Computed values

At the PET-MAD-S 1.6 (machine-learned potential) level, Nb6AlGa in P-4m2 (2 + 2 superlattice) shows a shear modulus (Hill average) of 52.40 GPa, a Young's modulus (Hill average) of 138.8 GPa, a Poisson's ratio (Hill average) of 0.325, a longitudinal speed of sound in a polycrystal of 5.090 km/s, a transverse speed of sound in a polycrystal of 2.595 km/s and an elastic Debye temperature of 333.8 K.